| crystal | space group | system | functional | volume [Å³ per atom] |
|---|---|---|---|---|
| AsCs$_2$F$_6$Rb | Fm-3m, cubic | -1.2% biaxial strain in the (110) plane | HSE06 | 21.2 |
| Rh-Ni-Ag-Zn compound Rh$_4$NiAgZn$_6$ | I4/mmm, tetragonal | - | r2SCAN | 13.4 |